DFT results

Q: What does PBEsol give for Y substituting for Pd (site 1 of 3) in PdSe (P42/m) (1 in 16)?
A: The substitution energy is -3.08 eV.

Task: estimate the r²SCAN+D3(BJ) result for a P atom occupying a S lattice site (site 2 of 3) in Al2Ga6Se5S3 (P3m1, trigonal) (1/9 substitution).
Answer: substitution energy 1.97 eV

Task: estimate the HSE06 result for a Cd atom occupying an Al lattice site in AlTi3B4 (Pmmm, orthorhombic) (1/4 substitution).
Answer: substitution energy 0.99 eV

Q: What does HSE06 give for Ba substituting for La (next to 4 Pd and 8 Si) in La2PdSi3 (Fmmm) (1 in 8)?
A: The substitution energy is 1.44 eV.

Q: What does r2SCAN give for Nb substituting for Ti (next to 6 Al, 2 Cu and 4 Ti) in Ti6CuAl5 (Cmmm) (1 in 18)?
A: The substitution energy is 0.07 eV.

Task: estimate the r²SCAN+D3(BJ) result for a Mg atom occupying an In lattice site (site 1 of 2) in In3PdPt12 (P4/mmm, tetragonal) (1/6 substitution) (remark: doubtful: it includes the strain energy of another functional's geometry).
Answer: substitution energy -0.76 eV

Task: estimate the r²SCAN+rVV10 result for a Rh atom occupying a Co lattice site (site 1 of 2) in Co3MgO6 (C2/m, monoclinic) (1/9 substitution).
Answer: substitution energy 1.49 eV

Task: estimate the mBEEF result for B substituting for Ge in Ag2GeSeTe2 (Cm) (1 in 6) (remark: doubtful: it includes the strain energy of another functional's geometry).
Answer: substitution energy 1.19 eV

Task: estimate the mBEEF result for a Cu atom occupying a Co lattice site in Al3Co2 (I4/mmm, tetragonal) (1/10 substitution) (remark: doubtful: it includes the strain energy of another functional's geometry).
Answer: substitution energy 1.10 eV

Task: estimate the HSE06+D3(BJ) result for Hg substituting for As (site 1 of 2) in monoclinic As2Se3 (P21/c) (1 in 16) (remark: doubtful: it includes the strain energy of another functional's geometry).
Answer: substitution energy 1.29 eV

Task: estimate the HSE06 result for a Br atom occupying an O lattice site (site 3 of 3) in thortveitite-type scandium disilicate (1/21 substitution).
Answer: substitution energy 7.02 eV

Task: estimate the r²SCAN+rVV10 result for a Co atom occupying a Rh lattice site in Al3RhMg2 (R-3m, rhombohedral) (1/4 substitution).
Answer: substitution energy 1.75 eV

Q: What does PBEsol give for a Co atom occupying a P lattice site in chalcopyrite-type CuPN2 (1/8 substitution)?
A: The substitution energy is 2.69 eV.

Q: What does MACE-MPA-0 (machine-learned potential) give for an In atom occupying a Sn lattice site (next to 3 Pd and 3 Rh) in Sn2PdRh3La2 (P3m1, trigonal) (1/8 substitution)?
A: The substitution energy is 0.50 eV.

Q: What does r2SCAN give for a Zn atom occupying an Al lattice site in AlAu (I4/mcm, tetragonal) (1/16 substitution)?
A: The substitution energy is 0.65 eV.

Q: What does optB88-vdW give for a Pd atom occupying a Co lattice site in Co2CaBP (I4mm, tetragonal) (1/10 substitution) (remark: doubtful: it includes the strain energy of another functional's geometry)?
A: The substitution energy is 0.74 eV.

Q: What does r2SCAN give for a Ti atom occupying a Zr lattice site (12-fold site) in Ni4Zr3Si4 (Immm, orthorhombic) (1/9 substitution)?
A: The substitution energy is 0.44 eV.

Q: What does PBEsol give for an Au atom occupying a Pt lattice site (site 1 of 3) in Cu8Ni3Pt5 (C2/m, monoclinic) (1/15 substitution)?
A: The substitution energy is 0.44 eV.

Task: estimate the r²SCAN+rVV10 result for a N atom occupying an O lattice site (site 1 of 3) in HfLa2MgO6 (P2_1/c, monoclinic) (1/24 substitution) (remark: doubtful: it includes the strain energy of another functional's geometry).
Answer: substitution energy 5.57 eV

Task: estimate the r2SCAN result for a Mg atom occupying a Nb lattice site in Nb3Te4 (P6_3/m, hexagonal) (1/18 substitution).
Answer: substitution energy 0.09 eV

Task: estimate the PET-MAD-S 1.6 (machine-learned potential) result for a Cu atom occupying an Ir lattice site (next to 12 Ir) in Ir3Ru (P-6m2, hexagonal) (1/27 substitution).
Answer: substitution energy 0.24 eV

Q: What does r²SCAN+D3(BJ)-ATM give for a N atom occupying a C lattice site (site 5 of 5) in silicon carbide (P3m1, trigonal) (1/20 substitution) (remark: doubtful: it includes the strain energy of another functional's geometry)?
A: The substitution energy is 0.12 eV.

Q: What does HSE06 give for an As atom occupying a N lattice site (site 4 of 4) in W4VCN4 (P3m1, trigonal) (1/16 substitution) (remark: doubtful: it includes the strain energy of another functional's geometry)?
A: The substitution energy is 3.08 eV.

Q: What does r²SCAN+D3(BJ) give for a Lu atom occupying a Sr lattice site in Bi2SrO4 (C2/m, monoclinic) (1/4 substitution)?
A: The substitution energy is -0.53 eV.

Q: What does SevenNet-0 (machine-learned potential) give for Cl substituting for O (next to 1 Nb) in Mg3Nb2O8 (C2/m) (1 in 16)?
A: The substitution energy is 2.56 eV.

Q: What does r²SCAN+rVV10 give for Ta substituting for Ca in orthorhombic CaZrO3 (Pnma) (1 in 8)?
A: The substitution energy is 5.95 eV.

Q: What does PET-OMAD-S+D3(BJ) (machine-learned potential) give for a Hf atom occupying a Sc lattice site (site 1 of 2) in Sc2YN3 (Pmmn, orthorhombic) (1/8 substitution)?
A: The substitution energy is -0.60 eV.

Task: estimate the PET-OMat-S (machine-learned potential) result for a Fe atom occupying a Co lattice site in NiCoZr2Sb2 (Fdd2, orthorhombic) (1/4 substitution).
Answer: substitution energy 0.02 eV

Task: estimate the r²SCAN+SOC result for a Ti atom occupying a Hf lattice site in SnCuHf (P6_3mc, hexagonal) (1/12 substitution) (remark: doubtful: it includes the strain energy of another functional's geometry).
Answer: substitution energy 0.18 eV

Q: What does r2SCAN give for a Se atom occupying an O lattice site (next to 4 Mg and 2 Zn) in ordered Mg0.5Zn0.5O (P2/m, monoclinic) (1/16 substitution) (remark: doubtful)?
A: The substitution energy is 6.26 eV.

Task: estimate the PET-MAD-S 1.6 (machine-learned potential) result for a Zn atom occupying a Ga lattice site in Ga2PdRhLa (I-4m2, tetragonal) (1/10 substitution) (remark: doubtful: it relaxed to a cell whose proportions differ from the given one's by over 8%).
Answer: substitution energy 0.62 eV

Task: estimate the HSE06 result for a Cd atom occupying a Mg lattice site in Pt3TaMg2 (P4/mmm, tetragonal) (1/8 substitution).
Answer: substitution energy 0.89 eV